crystal, symmetry, functional, result
Hg6S5Se, P3m1, Stillinger-Weber (force field), G_VRH 23.18 GPa; Young's modulus (Voigt–Reuss–Hill average) 62.19 GPa; elastic constant C11 98.21 GPa; elastic constant C12 51.53 GPa; elastic constant C13 46.56 GPa; elastic constant C33 102.6 GPa
cubic lead hafnate, -, PBE, G_VRH 86.03 GPa; Young's modulus (Voigt–Reuss–Hill average) 219.7 GPa; elastic constant C11 314.2 GPa; elastic constant C12 89.32 GPa; elastic constant C44 71.85 GPa